Computed values

ordered In₀.₅Al₀.₅Sb (P3m1); HSE06; computed electronic band gap 0.95 eV
ordered Hf₀.₅Ti₀.₅C (Pmmn); PBEsol; computed electronic band gap 0.00 eV
KLi₂Bi (R-3m); TASK; computed electronic band gap 1.86 eV
OsGaAl (I4mm); vdW-DF-cx (remark: doubtful: the gap is so narrow that the bands may be crossed or inverted); computed electronic band gap 0.11 eV